First-principles data

According to r2SCAN+rVV10, Ba6IrAu in C2/m has a first-neighbor distance r(Ba–Ir) of 3.03 Å and a first-neighbor distance r(Ba–Au) of 3.24 Å.
According to r2SCAN meta-GGA, orthorhombic Sc2SbSe in Pmmn has a first-neighbor distance r(Sc–Se) of 2.79 Å and a first-neighbor distance r(Sc–Sb) of 2.90 Å.
At the r2SCAN meta-GGA level, tetragonal LaRu2Ge2 in I4/mmm shows a first-neighbor distance r(Ru–Ge) of 2.44 Å and a first-neighbor distance r(La–Ru) of 3.33 Å.
At the r2SCAN meta-GGA level, CaLa2O4 in Pnma shows a first-neighbor distance r(La–O) of 2.28 Å and a first-neighbor distance r(Ca–O) of 2.29 Å.
According to r2SCAN+rVV10, monoclinic Pt2CrS6 in C2/m has a first-neighbor distance r(Cr–S) of 2.38 Å and a first-neighbor distance r(Pt–S) of 2.38 Å.
According to r2SCAN+U, beta-CrPO4 has a first-neighbor distance r(P–O) of 1.51 Å and a first-neighbor distance r(Cr–O) of 1.93 Å.
According to r2SCAN+rVV10, monoclinic PdTiSe4 in P2/m has a first-neighbor distance r(Pd–Se) of 2.52 Å and a first-neighbor distance r(Ti–Se) of 2.54 Å.
According to r2SCAN+rVV10, rhombohedral AgBiTe2 in R-3m has a first-neighbor distance r(Ag–Te) of 3.01 Å and a first-neighbor distance r(Bi–Te) of 3.15 Å.
At the r2SCAN meta-GGA level, Hf5S8 in R-3m shows a first-neighbor distance r(Hf–S) of 2.53 Å.
According to r2SCAN meta-GGA, orthorhombic YZr3N4 in Cmmm has a first-neighbor distance r(Zr–N) of 2.27 Å and a first-neighbor distance r(Y–N) of 2.38 Å.
At the r2SCAN+rVV10 level, Li2IBr·2H2O in Pmm2 shows a first-neighbor distance r(O–H) of 0.98 Å, a first-neighbor distance r(Li–O) of 2.02 Å, a first-neighbor distance r(H–I) of 2.50 Å and a first-neighbor distance r(H–Br) of 2.52 Å.
According to r2SCAN+rVV10, Ba2GaAl in R3m has a first-neighbor distance r(Ga–Al) of 2.58 Å, a first-neighbor distance r(Ba–Al) of 3.54 Å and a first-neighbor distance r(Ba–Ga) of 3.54 Å.